Computed values

Compound	Space group	Case	Functional	Remark	Result
Y2ZrIr3	#123	-1% (001) biaxial strain	GGA-PBEsol	-	cell volume per atom 19 Å^3/atom
La5Ag4Sn	#123	[110], [001] shear strain component = +1.12%	GGA-PBEsol	-	electronic DOS in a window of about ±0.2 eV centered on the Fermi energy 1.046 states/eV per atom; E_strain 0.240 meV per atom; stress in shear 0.261 GPa
WCo4Ga3	P4/mmm	-	WC	-	cell volume per atom 12 Å^3/atom
Hf3VSe8	#166	-	rev-vdW-DF2+SOC	doubtful	electronic DOS in a window of about ±0.4 eV centered on the Fermi energy 0.378 states/eV per atom; largest local magnetic moment (spin contribution) 1.251 μ_B
Ta2Os	#164	-	r²SCAN	-	electronic DOS in a window of about ±0.2 eV centered on the Fermi energy 0.594 states/eV per atom; mean magnitude of the group velocity on the Fermi surface 5.470 10⁵ m/s
Hf2ZrCr3N6	#189	with the lattice vectors of Hf2ZrMo3N6	MS-B86bl	doubtful: the average over energy may be far from the value at the Fermi level itself, and can even change the other way	electronic DOS in a window of about ±0.4 eV centered on the Fermi energy 0.698 states/eV per atom
KAgHgS2	#1	-	SevenNet-0 (machine-learned potential)	-	shear modulus (VRH average) 5.71 GPa; E_Hill 15.57 GPa; maximum zone-centre phonon frequency ω_max of the modelled cell 277.9 cm-1; ΔE relative to the C2/m configuration 3.828 meV per atom; ν (Hill average) 0.364; longitudinal sound velocity v_l (polycrystalline) 2.366 km/s
Ba2CdN2	#139	uniaxial strain ε = -0.5% along [110]	r²SCAN	-	E_strain 0.196 meV per atom; σ (uniaxial, tension positive) -0.390 GPa
PF5	#85	-	r²SCAN+D3(BJ)	-	cell volume per atom 12 Å^3/atom
Cs2UO4	I4/mmm	+2.25% biaxial strain in the (001) plane, other dimensions held	PBE0+SOC	-	calculated lowest direct bandgap 4.223 eV
Li4MnPd5	#123	-	r²SCAN	not the ground state; doubtful: two programs disagree under PBEsol	magnetic moment per atom 0.5 Bohr magnetons per atom
La2Rh4PdBi3	P-4m2	-	HSE06	-	cell volume per atom 22 Å^3/atom
Mg6Ni8ZnCd	#65	-	MACE-MPA-0 (machine-learned potential)	doubtful: it relaxed to a cell whose proportions differ from the given one's by over 8%	ΔH_f -0.1 eV/atom
SrRhO6Br	#149	-	LDA	doubtful	CBM effective mass 1.77 m₀
MoPt4Se10	C2/m	-	rev-vdW-DF2	-	cell volume per atom 21 Å^3/atom
GeSn8C	#8	-	GGA-PBEsol	-	mean distance between the Sn site and its first-shell neighbors 2.714 Å
Ir8Li3MgGe4	#139	-	PET-OMAD-S (machine-learned potential)	-	lowest ω_opt(Γ) (< 0 if imaginary) 84.05 cm-1
Ni2CoPb	#216	with the lattice vectors of Ni2CoSn	r²SCAN	-	electronic DOS in a window of about ±0.2 eV centered on the Fermi energy 0.855 states/eV per atom; mean magnitude of the group velocity on the Fermi surface 4.025 10⁵ m/s; spin polarization ratio near the Fermi energy -50.01 %; largest local magnetic moment (spin contribution) 1.665 μ_B
HfZr5GaSb2	Amm2	-1% biaxial strain in the (001) plane	r²SCAN	-	maximum first-shell Hf–neighbour separation r_max 3.343 Å; (001) out-of-plane strain 0.741 %
NiRhF6	P-3	-	GGA-PBEsol	-	magnetic moment per atom 0.2 Bohr magnetons per atom
Ti3Au5	#123	-	PBEsol+DMFT	-	highest long-lived on-site d-electron moment in the paramagnetic (PM) phase 0.422 μ_B; maximum equal-time d-shell moment 1.700 μ_B; quasiparticle mass renormalization 1.408
RhCo3Ni2	#38	+1.2% (001) biaxial strain	MACE-MPA-0 (machine-learned potential)	-	E_strain 3.740 meV per atom; ⟨σ_∥⟩ (tension positive) 4.219 GPa
HgCN2	#14	-1.5% (001) biaxial strain	DD-r²SCANH	-	photon energy at which the absorption coefficient reaches 10 μm⁻¹ 4.596 eV; spectral reflectance at 589 nm 12.96 %; RI at 589 nm 2.125; extinction coefficient at 589 nm 0.000; RI at 193 nm 1.963; extinction coefficient at 193 nm 1.045
NaLi2Y3S6	#12	-	r²SCAN	-	bulk elastic modulus 50 GPa
BaCd4GeSi2	#123	-	SevenNet-0 (machine-learned potential)	without LO-TO splitting	top zone-centre optical mode 353 cm-1
C6H4Br2S	#14	pressure: 1 GPa	HSE06+D3	-	calculated band gap 3.5 eV
MoCu2	#139	-	HSE06	-	electronic DOS in a window of about ±0.2 eV centered on the Fermi energy 0.545 states/eV per atom; mean magnitude of the group velocity on the Fermi surface 6.219 10⁵ m/s; shear modulus (VRH average) 63.86 GPa; E_Hill 171.4 GPa; elastic constant C11 284.4 GPa; elastic constant C12 128.6 GPa
Sc2C3N6	R-3c	-	GGA-PBEsol	-	CBM effective mass 1.41 m₀
Li2CaPbCl6	#146	uniaxial strain ε = -1.5% along [0001]	r²SCAN	doubtful	hole effective mass (harmonic mean over directions) 2.730 m₀
ordered Rb0.5Cs2.5As	#156	-	BEEF-vdW	-	electronic DOS in a window of about ±0.2 eV centered on the Fermi energy 0.709 states/eV per atom
Sc2GeSe4	#12	-	GGA-PBEsol	-	cell volume per atom 24 Å^3/atom
CaAg4P2	#166	-	PET-MAD-S 1.6 (machine-learned potential)	without LO-TO splitting	top zone-centre optical mode 245 cm-1